Calculated properties

OH⁻-induced splitting of Ge(SiH3)(OH)2-SiH3 (SiGe model cluster) at its Ge–Si bond under aqueous conditions, +1 explicit H2O, [etchant] = 1 M, associative route
functional: ωB97M-V/SMD//B3LYP-D4
remark: this method missed its lab check; with so few waters the separated reactants lie too high, so the etchant seems too reactive
Gibbs free energy of the reactant complex relative to the separated reactants at 25 °C: -9.0 kJ mol⁻¹
G(TS1) − G(separated reactants) for Ge–O bond formation with H transfer at 25 °C: 10.4 kJ mol⁻¹
ΔG of the first intermediate (adduct) vs. separated reactants at 25 °C: 1.4 kJ mol⁻¹
Gibbs energy at 25 °C of the second transition state, where the germanium–silicon bond breaks, referenced to infinitely separated reactants: 48.1 kJ mol⁻¹
ΔG of the second intermediate vs. separated reactants (bond broken, new group bound to the center, 25 °C): 38.6 kJ mol⁻¹
free energy of the third activated complex (H transfer) relative to the sum of the individual reactant free energies at 25 °C: 50.1 kJ mol⁻¹

NH3-mediated Si–O bond hydrolysis in Si(OSiH3)(OH)F–OSiH3 (SiO2 cluster model) in water, plus 3 explicit H2O, etchant conc. 1 M, proceeding associatively
functional: LC-ωPBE-D3(BJ)/SMD//B3LYP-D4
remark: this method missed its lab check; the change with temperature is unreliable
log10 of the Eyring rate constant per bond (s⁻¹) at 80 °C and 1 M etchant: 3.7

zinc-blende ZnTe, point defect N(Te), charge -1, Td symmetry, local vibrational mode: the 2nd highest of 2, mostly of atoms other than the defect's N
functional: PBEsol at r2SCAN's lattice
harmonic wavenumber for a supercell of 64 lattice sites with single-k-point sampling: 225 cm⁻¹

amorphous HfO2 between Ti3AlC(001) electrodes, O atom (bonded to 1 Ti at 2.00 Å and 2 Hf at 2.00 to 2.04 Å; 4.1 Å from the defect's centre; 2.0 Å into the amorphous HfO2 from the electrode's outer plane) at a C vacancy (2.0 Å into the electrode from the electrode's outer plane) in a stack
functional: PBEsol ΔSCF on r2SCAN geometries
remark: atoms' shifts narrowly missed their lab check; one small model of the interface; the stack's own moments are left out; the oxide's binding energies are probably too high
O 1s XPS peak position in binding energy (E_F = 0, calibrated to one measured peak): 530.95 eV

Al(CH3CH(CH2)CH3)Cl2 adsorbed on Al-terminated Ni2Al3(10-11)
functional: RPBE//rev-vdW-DF2
remark: the same calculation in rev-vdW-DF2 missed its lab check on binding energies
harmonic-oscillator adsorption free energy at 10 Pa, 200 °C: -0.07 eV
harmonic-oscillator adsorption free energy at 10 Pa, 300 °C: 0.21 eV
harmonic-oscillator adsorption free energy at 10 Pa, 400 °C: 0.49 eV

the gas-phase protolysis GeH(OH)3 + H2O → Ge(OH)4 + H2
functional: PW6B95-D3(BJ)//ωB97X-D3(BJ)
molar reaction enthalpy Δ_rH at T = 298 K: -35.8 kJ mol⁻¹

gaseous In(EtCp)Me, name: (ethylcyclopentadienyl)(methyl)indium
functional: G0W0@ωB97X-D3(BJ)//ωB97X-D3(BJ)
remark: not checked against measurements
vertical ionization energy from occupied level 13 (counted from the HOMO, degenerate levels as one): 15.3 eV
vertical ionization energy from occupied level 14 (counted from the HOMO, degenerate levels as one): 16.4 eV
vertical ionization energy from occupied level 15 (counted from the HOMO, degenerate levels as one): 17.3 eV
vertical ionization energy from occupied level 16 (counted from the HOMO, degenerate levels as one): 17.6 eV
vertical ionization energy from occupied level 17 (counted from the HOMO, degenerate levels as one): 20.1 eV
vertical ionization energy from occupied level 18 (counted from the HOMO, degenerate levels as one): 21.4 eV

solid Cr(C4H6)(CO)4 (SMILES of C4H6: C=CC=C), P-1 phase, molecular solid, 2 formula units in each primitive cell
functional: rev-vdW-DF2
remark: this method missed its lab check on differences between like compounds; melting and decomposition are ignored; this method overstates metal-organics' vapor pressures, on average over tenfold; this functional's sublimation energies depend on the pseudopotentials
log₁₀(P_sat/Pa) at -25 °C: -1.2
log₁₀(P_sat/Pa) at 25 °C: 1.6
log₁₀(P_sat/Pa) at 75 °C: 3.6
sublimation point at 1 Torr: 309 K